First-principles data

1. ordered Hf0.5Ti1.5BiAs (#156): r²SCAN density of states at the Fermi level 0.36 per eV per atom
2. Ba3InRu2O9 (#164): r²SCAN density of states at the Fermi level 0.20 per eV per atom